* alpha-iron, absolute temperature 300 K: r2SCAN meta-GGA (remark: metallic, and in good metals electrons carry most of the heat; the lattice part leaves out scattering by electrons, so may be too high) electronic thermal conductivity at 300 K from the Wiedemann–Franz law (PBEsol) 120 W m-1 K-1, lattice thermal conductivity κL 120 W m-1 K-1, κ_lat without phonon-isotope scattering 130 W m-1 K-1, lattice thermal conductivity at a crystallite size of 100 nm 70 W m-1 K-1, lattice thermal diffusivity 36 mm²/s, CV per unit volume 3.21 MJ/(m³ K), heat-capacity-weighted mean anharmonic linewidth relative to frequency (%) 0.27 [experimental value: thermal conductivity 0.8 W/(cm K) (bcc, 300 K)]